First-principles data

* Cu (space group Im3̄m, No. 229): PET-OMAD-S (machine-learned potential) E − E_fcc 30.77 meV/atom